Computed values

Compound, Space group, Method, Result
CaNi2F6, P-31m, r2SCAN+U, "electrons per atom (filled shells, Ni 3d) 8.1; band centre from the valence band top (filled shells, Ni 3d) -1.44 eV; electrons per atom (filled shells, F 2p) 5.8; band centre from the valence band top (filled shells, F 2p) -2.88 eV"
PbRb₂Te₂, "P2₁/c, monoclinic", r2SCAN+rVV10, "electrons per atom (filled shells, Rb 4p) 6.0; band centre from the valence band top (filled shells, Rb 4p) -11.56 eV; electrons per atom (filled shells, Pb 6s) 1.9; band centre from the valence band top (filled shells, Pb 6s) -7.83 eV; electrons per atom (filled shells, Pb 6p) 2.0; electrons per atom (filled shells, Te 5s) 1.8"
TaVRhIr, I-4m2, r²SCAN, "electrons per atom (filled shells, Ir 5d) 7.9; band centre from the Fermi level (filled shells, Ir 5d) -3.50 eV"
Mn₂NPY, "Cmcm, orthorhombic", r²SCAN, "electrons per atom (filled shells, N 2p) 4.2; band centre from the Fermi level (filled shells, N 2p) -4.52 eV"
AsCl₁₂Rb₄Rh, "P4/mmm, tetragonal", r2SCAN+rVV10, "electrons per atom (filled shells, Rb 4p) 6.0; band centre from the Fermi level (filled shells, Rb 4p) -9.44 eV; electrons per atom (filled shells, Rh 4d) 7.5; band centre from the Fermi level (filled shells, Rh 4d) -2.24 eV; electrons per atom (filled shells, As 4s) 1.0; band centre from the Fermi level (filled shells, As 4s) -10.63 eV"
Au₈Ba₃Bi₃, "C2/m, monoclinic", r2SCAN+rVV10, "electrons per atom (filled shells, Ba 5p) 6.0; band centre from the Fermi level (filled shells, Ba 5p) -13.68 eV; electrons per atom (filled shells, Au 5d) 9.8; band centre from the Fermi level (filled shells, Au 5d) -4.34 eV; electrons per atom (filled shells, Bi 6s) 1.9; band centre from the Fermi level (filled shells, Bi 6s) -11.07 eV"
Mo11Cr5, Pm, r²SCAN, "electrons per atom (filled shells, Mo 4d) 5.2; band centre from the Fermi level (filled shells, Mo 4d) -2.89 eV; electrons per atom (filled shells, Cr 3d) 5.0; band centre from the Fermi level (filled shells, Cr 3d) -2.35 eV"
Au₄LaZn₂, "I4/mmm, tetragonal", r²SCAN, "electrons per atom (filled shells, La 5d) 2.5; band centre from the Fermi level (filled shells, La 5d) -3.28 eV; electrons per atom (filled shells, La 4f) 0.2; band centre from the Fermi level (filled shells, La 4f) -2.77 eV; electrons per atom (filled shells, Au 5d) 9.7; band centre from the Fermi level (filled shells, Au 5d) -4.87 eV"